Computed values

Calculations on the (11-20) surface of Au2AgSn (P-6m2) (8.3 Å film) with PBEsol+D3(BJ) yield a density of states within about 0.2 eV of the Fermi energy of 0.286 states/eV per atom. With DFT (PBEsol), we obtain for L21 MnCo2Si(110) surface (film thickness 3.9 Å) a density of states within about 0.2 eV of the Fermi energy of 0.916 states/eV per atom, a spin polarisation in the vicinity of the Fermi level of 9.78 % and a maximum local spin moment of 3.143 μ_B. With DFT (PBEsol), we obtain for InLiO (P4/mmm) a density of states within about 0.2 eV of the Fermi energy of 0.160 states/eV per atom. With DFT (PBE), we obtain for a film, in (0001) orientation, of AgMg3 (thickness ~12 Å, Zn replacing the outermost Ag atoms) (remark: doubtful) a density of states within about 0.2 eV of the Fermi energy of 0.354 states/eV per atom. Calculations on η-TiNi3(0001) surface (film thickness 6.2 Å) with DFT (PBEsol) (remark: doubtful) yield a density of states within about 0.2 eV of the Fermi energy of 0.822 states/eV per atom. With DFT (PBE), we obtain for the (110) surface of ZrTiSi4 (F222) (8.6 Å film) a density of states within about 0.2 eV of the Fermi energy of 0.630 states/eV per atom. Calculations on Mn3Ir (P63/mmc) with WC yield a density of states within about 0.2 eV of the Fermi energy of 1.063 states/eV per atom. With DFT (PBE), we obtain for TaCu (R-3m) a density of states within about 0.2 eV of the Fermi energy of 0.758 states/eV per atom and a mean Fermi speed of 5.450 10⁵ m/s. Calculations on ordered Hf0.5Ti0.5N (Pmmn) with r2SCAN+SOC yield a density of states within about 0.2 eV of the Fermi energy of 0.367 states/eV per atom. Calculations on a (100) film of VO2 (about 9 Å thick, with S for the outermost O) with DFT (PBE) yield a density of states within about 0.2 eV of the Fermi energy of 0.382 states/eV per atom, a spin polarisation in the vicinity of the Fermi level of 87.29 % and a maximum local spin moment of 1.041 μ_B. With DFT-LDA, we obtain for ordered HfSSe0.5Te0.5 (Pm) (remark: doubtful) a density of states within about 0.2 eV of the Fermi energy of 0.121 states/eV per atom. With DFT (PBEsol), we obtain for nickel monosilicide(100) surface (Pmmn) (film thickness 7.4 Å) a density of states within about 0.2 eV of the Fermi energy of 0.444 states/eV per atom.